Computed values

Q: What does GGA-PBEsol give for SrRh2GeP [I4mm]?
A: The lowest ω_opt(Γ) (< 0 if imaginary) is 126.9 cm-1, the phonon-limited basal-plane resistivity at room temperature is 35.13 uOhm cm, the c-axis electron-phonon resistivity at room temperature is 21.88 uOhm cm, the EPC constant λ is 0.354 and the electronic mean free path at room temperature is 6.270 nm.

Task: estimate the PET-OMAD-S (machine-learned potential) result for InCu2Sr2 [Immm, No. 71].
Answer: formation enthalpy -0.2 eV/atom

Q: What does r²SCAN give for YPb2 [Cmcm] (-0.75% biaxial strain in the (100) plane)?
A: The electronic density of states near the Fermi level (within about 0.2 eV) is 0.461 states/eV per atom.

Q: What does GGA-PBEsol give for AlLu3C2F4 [Cm, No. 8]?
A: The computed electronic band gap is 1.2 eV.

Q: What does HISS+SOC give for chalcopyrite CuGaTe2 [I-42d] (+2% uniaxial strain along [100]) (remark: without LO-TO splitting)?
A: The highest phonon wavenumber at q = 0 (without LO–TO splitting) is 214 cm-1.

Task: estimate the GGA-PBEsol result for CuNb4 [Fmmm, No. 69].
Answer: electronic density of states near the Fermi level (within about 0.2 eV) 0.884 states/eV per atom, VRH shear modulus G 55.35 GPa, Hill-averaged Young's modulus 150.6 GPa, Voigt-Reuss-Hill Poisson ratio ν_VRH 0.360, isotropic aggregate VP 5.354 km/s and polycrystalline transverse sound velocity 2.505 km/s

Task: estimate the HSE06 result for Zn3CdTe4 [Amm2] (remark: doubtful: it includes the strain energy of another functional's geometry).
Answer: energy of mixing ΔE_mix (reference states: ZnTe and CdTe, both in space group P42/mnm) 10.66 meV/atom

Task: estimate the HSE06 result for Ba2HfTiRh2P4 [C222].
Answer: formation enthalpy -1.2 eV/atom

Task: estimate the GGA-PBEsol result for ScBa2SbO6 [Fm-3m, No. 225] (remark: without LO-TO splitting).
Answer: highest phonon wavenumber at q = 0 (without LO–TO splitting) 740 cm-1

Q: What does r²SCAN give for Zn3Pd [Cmcm, No. 63]?
A: The resistivity ρ at 300 K is 10 uOhm cm.

Task: estimate the HSE06 result for L21 GaNi2Mn (remark: doubtful; without LO-TO splitting).
Answer: highest phonon wavenumber at q = 0 (without LO–TO splitting) 252 cm-1

Q: What does HSE06 give for RuLiBr6 [R-3, No. 148] (remark: not the ground state)?
A: The lowest ω_opt(Γ) (< 0 if imaginary) is -56.65 cm-1.

Q: What does r²SCAN give for Al2InBP4 [P3m1, No. 156]?
A: The formation enthalpy is -0.3 eV/atom.

Q: What does optB86b-vdW give for Ni2PtY3 [P4/mmm, No. 123]?
A: The electronic density of states near the Fermi level (within about 0.2 eV) is 0.652 states/eV per atom.

Q: What does HSE06 give for BaGeS2 [Pm, No. 6]?
A: The computed direct band gap is 1.622 eV.

Q: What does r²SCAN give for Hg3Ga3Sb2AsTe3 [Cm]?
A: The mean atomic volume is 31 A^3/atom.